Calculated properties

r²SCAN+rVV10 run on orthorhombic FeSeS (space group Pbca) finished: formation energy from the elements = -0.4 eV atom⁻¹
r2SCAN run on Mg2SnGeN4 (space group I-4) finished: volumetric mass density = 4.80 g cm⁻³, energy relative to competing phases = 34 meV atom⁻¹, E_coh = 4.30 eV atom⁻¹
r2SCAN run on orthorhombic GaAl3N4 (space group Pmn21) finished: shear elastic modulus = 128 GPa, Young's modulus = 318 GPa
r2SCAN run on monoclinic LiVO3 (space group P21/c) finished: shear elastic modulus = 19 GPa, Young's modulus = 48 GPa
r2SCAN run on monoclinic TiNbVO6 (space group P21) (remark: without LO-TO splitting) finished: highest phonon wavenumber at q = 0 (without LO–TO splitting) = 804 1/cm
r2SCAN run on ZrOsSb (space group F-43m), (100) surface finished: electron work function = 3.7 eV
r2SCAN run on rhombohedral GaAlP2 (space group R3m), temperature: 300 finished: phonon thermal conductivity κph in the direction where it is highest, from the Boltzmann equation with r2SCAN at 300 K = 60.06 W/(m·K), κL (avg., isotopically pure, 300 K, r2SCAN-BTE) = 56.70 W/(m·K), τ_4ph⁻¹/τ_tot⁻¹ for heat-carrying modes (r2SCAN-BTE, T = 300 K) = 6.0 %, phonon MFP at 50% of cumulative κL at 300 K from the Boltzmann transport equation with r2SCAN = 379.0 nm, lattice contribution to the thermal conductivity along a at 300 K (Boltzmann transport, r2SCAN functional) = 60.06 W/(m·K), κ_lat,b (300 K, BTE, r2SCAN) = 60.06 W/(m·K)
anisotropic Eliashberg theory in PBEsol run on PdPb3Bi2 (space group P4/nmm) finished: superconducting transition temperature from anisotropic Eliashberg theory = 3.9 K
r²SCAN+rVV10 run on monoclinic Sn5P12S5 (space group Pm) finished: volumetric mass density = 3.74 g cm⁻³, energy relative to competing phases = 22 meV atom⁻¹, E_coh = 3.64 eV atom⁻¹
r²SCAN's bands fitted to HSE06's (with spin-orbit coupling) run on orthorhombic Hg3ZnS4 (space group Pmn21) finished: input bandgap (HSE06+SOC) = 1.08 eV
r²SCAN+U run on RhVO4 (space group I41md) finished: net magnetic moment μ = 0.0 Bohr magnetons per atom
HSE06 run on cubic CdSe (space group Pa-3) finished: net magnetic moment μ = 0.0 Bohr magnetons per atom
r²SCAN+U run on trigonal CuBe2CoO4 (space group P-3m1) finished: theoretical E_gap = 2.5 eV
r²SCAN+rVV10 run on Y2TeS2 (space group Immm) finished: shear elastic modulus = 25 GPa, Young's modulus = 65 GPa
r2SCAN run on Ti6Ta2O (space group I4/mmm) finished: average volume per atom = 16 Å³/atom
r²SCAN+rVV10 run on tetragonal KSrLa3Te10 (space group I4mm), (116) surface finished: specific surface energy = 0.5 J/m2